NiPtF6 (R-3): calculated and measured properties

Curie temperature: experiment: 8 K | calculated: r2SCAN+U 11 K; HSE06 fit to orders, Monte Carlo, by the fit to orders in HSE06 7 K